DFT results

When Ti2TaNi2PdGe3 in Amm2 (+1.5% biaxial strain in the (001) plane) is calculated with rSCAN, the calculated VBM–CBM gap is 0.00 eV.

We ran CHGNet 0.3.0 (machine-learned potential) on Mn3O4 in F-43m and found that its lowest optical-branch frequency at the BZ center (negative for an imaginary mode) is -451.2 1/cm.

When rutile iron(II) fluoride in P4_2/mnm ([110]–[001] shear strain: +3.38%) is calculated with HSE, the net magnetic moment μ is 0.00 μB per atom. As measured, FeF2 (amorphous) has a saturation moment per atom of 1.3 μB (film, approximate; saturated at high field, below 21 K, magnetization).

We ran GGA-PBE on ScGaAlN3 in P3m1 and found that its static dielectric constant ε0 is 43.9.

We ran PET-OMat-S (machine-learned potential) on Li4InVO6 in Cm (remark: without LO-TO splitting) and found that its maximum zone-center phonon frequency (no LO-TO splitting) is 818 1/cm.

We ran MACE-MPA-0 (machine-learned potential) on Ga3PO7 in R3m and found that its lowest optical-branch frequency at the BZ center (negative for an imaginary mode) is 60.20 1/cm.

We ran LDA on Li2CdSiSe4 in I-4 and found that its electron effective mass is 0.23 m_0.

We ran PBE+D3(BJ) on lithium tetraiodoaluminate (LiAlI4) in Pban and found that its crystal density is 4.045 g cm⁻³ and its average nearest-neighbor distance is 2.596 Å.

We ran LDA on gallium phosphide (GaP) in R-3m (pressure: 8 GPa) and found that its calculated VBM–CBM gap is 0.56 eV. As measured, GaP (zincblende, F-43m) at ambient pressure has a band gap of 2.27 eV (300 K).

We ran rVV10 on Cd2FeClBr5 in P3m1 (fixed Mg2FeClBr5 cell) and found that its electronic DOS in a window of about ±0.2 eV centered on the Fermi energy is 0.347 states/eV per atom, its spin polarisation in the vicinity of the Fermi level is -100 % and its highest spin magnetic moment among all atomic sites is 3.466 μB.

When TiSn2SiO8 in P3m1 (pressure: 4 GPa) is calculated with MS2, the hole effective mass mh* harmonically averaged over directions is 3.175 m_0.

When Cd3Te3O10 in P2_1 is calculated with r²SCAN+D4 (remark: doubtful: it includes the strain energy of another functional's geometry), the formation energy per atom is -1.27 eV atom⁻¹.

We ran B3LYP on LiSbSe2 in Cm (biaxially strained by +1.5% in the (001) plane) (remark: doubtful: the step to a band edge, which was taken from another method's bands, may not hold here) and found that its calculated VBM–CBM gap is 0.82 eV.

When Ba2OSe in P3m1 is calculated with r²SCAN, the calculated minimum direct energy gap is 2.537 eV.

When TaNbC2 in P4/mmm is calculated with GGA-PBE, the formation energy per atom is -0.64 eV atom⁻¹.

We ran HSE06@PBE on In2PAs in P3m1 (P3m1 ordering, 25% unlike pairs) and found that its calculated VBM–CBM gap is 0.73 eV.

When Pd3Cu3Sn2 in Pmm2 is calculated with GGA-PBEsol, the formation energy per atom is -0.30 eV atom⁻¹.

When Na2Cd3Te4 in P-43m (pressure: 1 GPa) is calculated with rSCAN, the calculated VBM–CBM gap is 1.40 eV.

When Ag2AuSn in P3m1 (+1.5% biaxial strain in the (0001) plane) is calculated with GGA-PBEsol, the a-axis lattice constant is 3.075 Å, the lattice constant c is 9.295 Å, the crystal density is 11.60 g cm⁻³, the average nearest-neighbor distance is 2.867 Å, the shortest Ag–neighbor distance in the first coordination shell is 2.825 Å and the strain along the (0001) plane normal is -1.845 %.

When Ga4TeSe2S in P3m1 is calculated with PBE+D3, the cell volume per atom is 25.6 Å³/atom.

When Ag2CuSn in Pmm2 (uniaxial [001] strain of +0.5%) is calculated with r²SCAN, the cell volume per atom is 17.4 Å³/atom.

We ran GGA-PBE on Fe2Pt2Cu3 in I4/mmm and found that its net magnetic moment μ is 0.87 μB per atom.

We ran GGA-PBEsol on GaAl2PAs2 in P3m1 (uniaxial [0001] strain of +1%) and found that its mean transverse normal strain is -0.197 %.

When CsSnI2Br perovskite in P4/mmm is calculated with PET-OMat-S (machine-learned potential), the cell volume per atom is 46.9 Å³/atom.